DFT results

Crystal, Space group, System, Functional, Result
HfFe5, F-43m, +3.6% uniaxial strain along [110], OFR2, density of states within about 0.2 eV of the Fermi energy 0.573 states/eV per atom; DOS spin polarization near EF -17.83 %; largest atomic spin magnetic moment 2.954 μB
W4S3Se5, "P3m1, trigonal", "biaxial ε∥ = +2.4%, (0001) plane", M08-SO, calculated E_gap 2.64 eV
RbAgC2, P4/mmm, -, MACE-MPA-0 (machine-learned potential), formation energy 0.27 eV/atom
Sc3InYN5, R3m, -, PET-OMAD-S (machine-learned potential), K0 184 GPa
Ba4La2AlInO2, I4/mmm, -, DFT-r2SCAN, density 5.477 g/cm^3; mean NN distance 2.859 Å; a-axis lattice constant 7.708 Å; c-axis lattice parameter 10.22 Å; average Ba-site bond length (2 nearest neighbors) 2.725 Å
MgCd5Te6, "C222, orthorhombic", -, AM05, average volume per atom 34.2 Å³ per atom
MgSc3Ir2, "P4/mmm, tetragonal", -, vdW-DF-cx, average volume per atom 19.0 Å³ per atom
H4SnP2F2, "C2/m, monoclinic", "biaxial ε∥ = -2%, (001) plane", DFT (LDA), calculated minimum vertical band gap 1.336 eV